Calculated properties

r2SCAN+rVV10 run on Si0.56Li0.29Y0.15O1.49 glass (remark: a learned potential made the glass) finished: ρ = 2.948 g/cm3, elastic modulus = 77.700 GPa, cation coordination number (mean) = 4.343, average bond length = 1.873 angstrom, formation energy E_f = -3.018 eV atom⁻¹
r2SCAN+rVV10 run on Ga0.23Ge0.1Se0.54S0.13 glass (remark: a learned potential made the glass) finished: ρ = 4.233 g/cm3, elastic modulus = 26.352 GPa, average coordination number = 2.893, average bond length = 2.382 angstrom, formation energy E_f = -0.394 eV atom⁻¹
a learned potential run on Ge0.37Si0.1S0.53 glass finished: ρ = 3.082 g/cm3, atomic density = 39.767 atoms/nm³, average coordination number = 2.877
r2SCAN run on glassy Co0.89B0.05P0.06 (remark: a learned potential made the glass; some cells are partly ordered) finished: ρ = 8.53 g/cm3
a learned potential run on lanthanum silicon magnesium titanium oxynitride glass (Si/(La+Si+Mg+Ti) = 0.36, Mg/(La+Si+Mg+Ti) = 0.22, Ti/(La+Si+Mg+Ti) = 0.06, N/(N+O) = 0.23) finished: ρ = 4.447 g/cm3, atomic density = 71.966 atoms/nm³, mean coordination number (CN) of cations = 5.383
r2SCAN+rVV10 run on yttrium hafnium zirconium oxynitride glass (Hf/(Y+Hf+Zr) = 0.31, Zr/(Y+Hf+Zr) = 0.3, N/(N+O) = 0.29) (remark: a learned potential made the glass) finished: ρ = 6.71 g/cm3
r2SCAN+rVV10 run on Al0.83Lu0.12Si0.05O1.52 glass (remark: a learned potential made the glass) finished: ρ = 4.00 g/cm3
a learned potential run on silicon aluminum magnesium yttrium oxynitride glass (Al/(Si+Al+Mg+Y) = 0.3, Mg/(Si+Al+Mg+Y) = 0.15, Y/(Si+Al+Mg+Y) = 0.13, N/(N+O) = 0.21) finished: ρ = 3.138 g/cm3, atomic density = 80.595 atoms/nm³, mean coordination number (CN) of cations = 4.523